First-principles data

| crystal | system | theory | remark | result |
|---|---|---|---|---|
| tetragonal rutile SnO₂ | migration of the fluorine interstitial, path: the lowest for long-range travel along one line, charge +1 | hybrid DFT (HSE06) | a rival form or path lies close; not checked against measurements | migration volume (positive if pressure raises the barrier) 0.7 Å^3; strain derivative of the migration barrier for biaxial strain in the (001) plane (tensile positive) -33 meV/%; minimum strain derivative of the migration barrier over orientations, uniaxial stress along [100] (tensile strain positive) -16 meV/%; max. dE_m/dε over orientations (uniaxial stress ∥ [100], tensile ε > 0) 2 meV/% |
| Ga₂O₃ (amorphous) | O atom (neighbours Ga at 1.88 Å (which has 3 O), Ga at 1.97 Å (5 O), Ga at 2.03 Å (4 O); 2.02 Å from the defect) at an O vacancy holding one H (charge 0; as H on metal; the missing O was bonded to 3 Ga; nearest metals Ga at 1.8 Å, Ga at 1.8 Å, Ga at 1.9 Å, Ga at 3.1 Å and Ga at 3.7 Å) | DFT (r2SCAN) | a learned potential made the glass; this form is never the stable one in HSE06 | integrated s spin density within the atom's PAW sphere 0.005 electrons; p component of the local spin magnetization in the PAW sphere 0.041 electrons |